[r2SCAN] CaYO(BO3) (space group Pnma, no. 62), 300 K: grain-interior phonon thermal conductivity parallel to a at 100 nm grain size = 2.8 W/m-K, single-grain lattice thermal conductivity κl (b axis, 100 nm grain) = 5.8 W/m-K, κL along c in a single 100 nm grain = 3.0 W/m-K
[r2SCAN] RbScO2 (space group P6_3/mmc, no. 194), 600 K: grain-interior phonon thermal conductivity parallel to a at 100 nm grain size = 4.1 W/m-K, single-grain lattice thermal conductivity κl (b axis, 100 nm grain) = 4.1 W/m-K, κL along c in a single 100 nm grain = 2.2 W/m-K
[r2SCAN+U] SrVO3 (space group P-1), at 300 K: grain-interior phonon thermal conductivity parallel to a at 100 nm grain size = 2.8 W/m-K, single-grain lattice thermal conductivity κl (b axis, 100 nm grain) = 1.9 W/m-K, κL along c in a single 100 nm grain = 1.8 W/m-K
[r2SCAN] P2Te2O9 (space group Cc, no. 9), 300 K: grain-interior phonon thermal conductivity parallel to a at 100 nm grain size = 2.4 W/m-K, single-grain lattice thermal conductivity κl (b axis, 100 nm grain) = 1.5 W/m-K, κL along c in a single 100 nm grain = 1.6 W/m-K
[r2SCAN] monoclinic ScOF (space group P2_1/c, no. 14), 300 K: grain-interior phonon thermal conductivity parallel to a at 100 nm grain size = 5.0 W/m-K, single-grain lattice thermal conductivity κl (b axis, 100 nm grain) = 6.9 W/m-K, κL along c in a single 100 nm grain = 7.7 W/m-K
[r2SCAN] SrZnOSe (space group P63mc), at 300 K: grain-interior phonon thermal conductivity parallel to a at 100 nm grain size = 4.3 W/m-K, single-grain lattice thermal conductivity κl (b axis, 100 nm grain) = 4.3 W/m-K, κL along c in a single 100 nm grain = 2.3 W/m-K
[r2SCAN+rVV10] CmHBr2 (space group P6_3/mmc, no. 194), 600 K: grain-interior phonon thermal conductivity parallel to a at 100 nm grain size = 3.6 W/m-K, single-grain lattice thermal conductivity κl (b axis, 100 nm grain) = 3.6 W/m-K, κL along c in a single 100 nm grain = 0.35 W/m-K
[r2SCAN] YAgOTe (space group P4/nmm, no. 129), 300 K: grain-interior phonon thermal conductivity parallel to a at 100 nm grain size = 2.1 W/m-K, single-grain lattice thermal conductivity κl (b axis, 100 nm grain) = 2.1 W/m-K, κL along c in a single 100 nm grain = 0.49 W/m-K
[r2SCAN+U+rVV10] CoZrBr6 (space group C2/c, no. 15), 300 K: grain-interior phonon thermal conductivity parallel to a at 100 nm grain size = 1.2 W/m-K, single-grain lattice thermal conductivity κl (b axis, 100 nm grain) = 1.1 W/m-K, κL along c in a single 100 nm grain = 0.40 W/m-K
[r2SCAN] SrCa4O5 (space group C2/m, no. 12), 600 K: grain-interior phonon thermal conductivity parallel to a at 100 nm grain size = 2.9 W/m-K, single-grain lattice thermal conductivity κl (b axis, 100 nm grain) = 3.7 W/m-K, κL along c in a single 100 nm grain = 2.6 W/m-K
[r2SCAN+U] Gd3MoO7 (space group P2_12_12_1, no. 19), 300 K: grain-interior phonon thermal conductivity parallel to a at 100 nm grain size = 1.2 W/m-K, single-grain lattice thermal conductivity κl (b axis, 100 nm grain) = 1.7 W/m-K, κL along c in a single 100 nm grain = 1.4 W/m-K
[r2SCAN] wurtzite GaP, 600 K: grain-interior phonon thermal conductivity parallel to a at 100 nm grain size = 15 W/m-K, single-grain lattice thermal conductivity κl (b axis, 100 nm grain) = 15 W/m-K, κL along c in a single 100 nm grain = 13 W/m-K
[r2SCAN] ScUS3 (space group Cmcm, no. 63), 300 K: grain-interior phonon thermal conductivity parallel to a at 100 nm grain size = 4.4 W/m-K, single-grain lattice thermal conductivity κl (b axis, 100 nm grain) = 1.4 W/m-K, κL along c in a single 100 nm grain = 3.0 W/m-K
[r2SCAN] AgGaGeS4 (space group I-4, no. 82), 300 K: grain-interior phonon thermal conductivity parallel to a at 100 nm grain size = 1.5 W/m-K, single-grain lattice thermal conductivity κl (b axis, 100 nm grain) = 1.5 W/m-K, κL along c in a single 100 nm grain = 1.8 W/m-K
[r2SCAN] CuZnPdO4 (space group Imma), at 600 K: grain-interior phonon thermal conductivity parallel to a at 100 nm grain size = 6.3 W/m-K, single-grain lattice thermal conductivity κl (b axis, 100 nm grain) = 8.9 W/m-K, κL along c in a single 100 nm grain = 4.6 W/m-K
[r2SCAN+U+rVV10] NiMn2O8 (space group P-3), at 300 K: grain-interior phonon thermal conductivity parallel to a at 100 nm grain size = 3.0 W/m-K, single-grain lattice thermal conductivity κl (b axis, 100 nm grain) = 3.0 W/m-K, κL along c in a single 100 nm grain = 0.99 W/m-K
[r2SCAN+U] Ca2W3O8 (space group Cm, no. 8), 600 K: grain-interior phonon thermal conductivity parallel to a at 100 nm grain size = 2.3 W/m-K, single-grain lattice thermal conductivity κl (b axis, 100 nm grain) = 4.1 W/m-K, κL along c in a single 100 nm grain = 4.3 W/m-K
[r2SCAN+U] AgNiGaF6 (space group P-31c), at 300 K: grain-interior phonon thermal conductivity parallel to a at 100 nm grain size = 2.3 W/m-K, single-grain lattice thermal conductivity κl (b axis, 100 nm grain) = 2.3 W/m-K, κL along c in a single 100 nm grain = 0.93 W/m-K
[r2SCAN] natrotantite (Na2Ta4O11), 300 K: grain-interior phonon thermal conductivity parallel to a at 100 nm grain size = 1.3 W/m-K, single-grain lattice thermal conductivity κl (b axis, 100 nm grain) = 1.3 W/m-K, κL along c in a single 100 nm grain = 2.2 W/m-K
[r2SCAN] BeSe (space group P4_2/mnm, no. 136), 600 K: grain-interior phonon thermal conductivity parallel to a at 100 nm grain size = 9.1 W/m-K, single-grain lattice thermal conductivity κl (b axis, 100 nm grain) = 9.1 W/m-K, κL along c in a single 100 nm grain = 16 W/m-K
[r2SCAN] Sr6CdSn(BO3)6 (space group R-3, no. 148), 600 K: grain-interior phonon thermal conductivity parallel to a at 100 nm grain size = 1.0 W/m-K, single-grain lattice thermal conductivity κl (b axis, 100 nm grain) = 1.0 W/m-K, κL along c in a single 100 nm grain = 1.3 W/m-K
[r2SCAN] MnInCrS4 (space group Imma, no. 74), 300 K: grain-interior phonon thermal conductivity parallel to a at 100 nm grain size = 4.4 W/m-K, single-grain lattice thermal conductivity κl (b axis, 100 nm grain) = 3.8 W/m-K, κL along c in a single 100 nm grain = 3.4 W/m-K
[r2SCAN+U] AgMgCrF6 (space group P-31c, no. 163), 600 K: grain-interior phonon thermal conductivity parallel to a at 100 nm grain size = 1.5 W/m-K, single-grain lattice thermal conductivity κl (b axis, 100 nm grain) = 1.5 W/m-K, κL along c in a single 100 nm grain = 0.66 W/m-K
[r2SCAN+U] BiFeO3 (space group C2/c, no. 15), 300 K: grain-interior phonon thermal conductivity parallel to a at 100 nm grain size = 1.7 W/m-K, single-grain lattice thermal conductivity κl (b axis, 100 nm grain) = 1.5 W/m-K, κL along c in a single 100 nm grain = 1.6 W/m-K
[r2SCAN+rVV10] SrSnSe3 (space group Pnma), at 300 K: grain-interior phonon thermal conductivity parallel to a at 100 nm grain size = 1.1 W/m-K, single-grain lattice thermal conductivity κl (b axis, 100 nm grain) = 2.2 W/m-K, κL along c in a single 100 nm grain = 0.87 W/m-K
[r2SCAN+rVV10] BiSe2 (space group C2/m, no. 12), 600 K: grain-interior phonon thermal conductivity parallel to a at 100 nm grain size = 0.48 W/m-K, single-grain lattice thermal conductivity κl (b axis, 100 nm grain) = 0.97 W/m-K, κL along c in a single 100 nm grain = 0.56 W/m-K
[r2SCAN] CaTa2O3(PO4)2 (space group C2/c), at 600 K: grain-interior phonon thermal conductivity parallel to a at 100 nm grain size = 2.0 W/m-K, single-grain lattice thermal conductivity κl (b axis, 100 nm grain) = 1.4 W/m-K, κL along c in a single 100 nm grain = 1.9 W/m-K
[r2SCAN+rVV10] Ba2LuInSe5 (space group Cmc21), at 600 K: grain-interior phonon thermal conductivity parallel to a at 100 nm grain size = 1.3 W/m-K, single-grain lattice thermal conductivity κl (b axis, 100 nm grain) = 0.46 W/m-K, κL along c in a single 100 nm grain = 0.59 W/m-K
[r2SCAN+rVV10] CrPSeS3 (space group C2/m), at 300 K: grain-interior phonon thermal conductivity parallel to a at 100 nm grain size = 7.9 W/m-K, single-grain lattice thermal conductivity κl (b axis, 100 nm grain) = 5.3 W/m-K, κL along c in a single 100 nm grain = 0.97 W/m-K
[r2SCAN] Y2Cu(SO4)2(TeO3)2 (space group P-1, no. 2), 600 K: grain-interior phonon thermal conductivity parallel to a at 100 nm grain size = 1.5 W/m-K, single-grain lattice thermal conductivity κl (b axis, 100 nm grain) = 0.99 W/m-K, κL along c in a single 100 nm grain = 1.1 W/m-K
[r2SCAN] Sc2SiS (space group R-3m, no. 166), 300 K (remark: metallic, and in good metals electrons carry most of the heat; the lattice part leaves out scattering by electrons, so may be too high): grain-interior phonon thermal conductivity parallel to a at 100 nm grain size = 12 W/m-K, single-grain lattice thermal conductivity κl (b axis, 100 nm grain) = 12 W/m-K, κL along c in a single 100 nm grain = 11 W/m-K
[r2SCAN] Ag2Al2TeS3 (space group C2, no. 5), 300 K: grain-interior phonon thermal conductivity parallel to a at 100 nm grain size = 0.69 W/m-K, single-grain lattice thermal conductivity κl (b axis, 100 nm grain) = 0.59 W/m-K, κL along c in a single 100 nm grain = 0.64 W/m-K